formula, space group, method, remark, excess enthalpy over a mechanical mixture of I-42d In2AsBi and I-42d In2PBi [meV/atom]
ordered In2As0.5P0.5Bi, "I-4, no. 82", HISS, "doubtful: the k-mesh, or the interpolation on it, may be too coarse", 1.365